Simulation summary

Q: What does rev-vdW-DF2 on r²SCAN+rVV10 geometries give for one rhenium atom on an unsupported 1H-phase MoTe₂ monolayer with one tellurium vacancy on the upper side (remark: the same calculation in r2SCAN+rVV10 missed its lab check; the top is a crossing of two electronic states)?
A: The transition-state energy for penetration relative to the free atom is -1.23 eV and the saddle-point energy for permeation through the sheet, relative to an adatom on the pristine sheet is 0.30 eV.

Task: estimate the rev-vdW-DF2 on r²SCAN+rVV10 geometries result for one Si atom on free-standing pristine monolayer 1H-WSe2 (remark: r2SCAN+rVV10 missed the one such barrier measured; bonds of the sheet break open; new bonds form within the sheet; partly strain, at r2SCAN+rVV10's lattice constant).
Answer: transition-state energy for permeation relative to the free atom 0.22 eV

Task: estimate the RPBE on rev-vdW-DF2 geometries result for single Hf atom on freestanding 1H-NbS₂ monolayer with an S divacancy formed by removing the top and bottom S atoms of one column (remark: the same calculation in r2SCAN+rVV10 missed its lab check).
Answer: transition-state energy for penetration relative to the free atom -4.94 eV and saddle-point energy for permeation through the sheet, relative to an adatom on the pristine sheet 1.94 eV

Q: What does RPBE on r²SCAN+rVV10 geometries give for single Sr atom on unsupported graphene with a six-carbon hole (one ring) functionalized with F, one per rim atom on all 6 rim atoms (remark: the same calculation in r2SCAN+rVV10 missed its lab check)?
A: The transition-state energy for penetration relative to the free atom is -0.46 eV and the saddle-point energy for permeation through the sheet, relative to an adatom on the pristine sheet is -0.09 eV.

Q: What does rev-vdW-DF2 on r²SCAN+rVV10 geometries give for an isolated O atom on unsupported monolayer MoS₂ (1H phase) with one upper-surface S vacancy (remark: r2SCAN+rVV10 missed the one such barrier measured; bonds of the sheet break open; the guest pulls one of the sheet's atoms from its place; partly strain, at r2SCAN+rVV10's lattice constant)?
A: The transition-state energy for permeation relative to the free atom is -1.10 eV, the energy of the penetration transition state referenced to ½ O₂ is 1.96 eV and the saddle-point energy for passage through the sheet, relative to the pristine-sheet adatom is 2.52 eV.

Task: estimate the HSE06+rVV10 on r²SCAN+rVV10 geometries result for Ca adatom on a free-standing 1T-SnS₂ monolayer containing a single top-layer S vacancy (remark: the same calculation in r2SCAN+rVV10 missed its lab check).
Answer: transition-state energy for penetration relative to the free atom -2.66 eV and saddle-point energy for permeation through the sheet, relative to an adatom on the pristine sheet 1.14 eV